* YPtSi (Pnma), neutral Pt vacancy, 24-atom cell: r2SCAN meta-GGA mean outward shift of the defect site's first shell of neighbours 0.029 Å, largest shift of a host atom 0.282 Å
* Mg4PdAg2Sn (R-3m), neutral Ag vacancy, 32-atom cell: r2SCAN meta-GGA mean outward shift of the defect site's first shell of neighbours -0.027 Å, largest shift of a host atom 0.182 Å